[HSE06] Ba₂Ca₂As₂O (I4/mmm) (remark: doubtful: it includes the strain energy of another functional's geometry): ΔHf = -1.86 eV/atom